Simulation summary

formula	case	method	remark	mean cation–O bond length for 2-coordinate O on the higher-vacuum-level side [Å]	average partial charge (Bader) of O with cation coordination number 2 at the higher-vacuum-level termination [e]	mean cation–O bond length for 3-coordinate O on the higher-vacuum-level side [Å]	average partial charge (Bader) of O with cation coordination number 3 at the higher-vacuum-level termination [e]
antipolar Pbca Hf0.5Zr0.5O2 (210) slab in vacuum (5 cation layers)	Miller indices referred to a 10.0 × 5.2 × 5.1 Å cell, alternating Hf and Zr planes, clean surface	r²SCAN+rVV10	not checked against measurements	2.00	-1.27	2.16	-1.32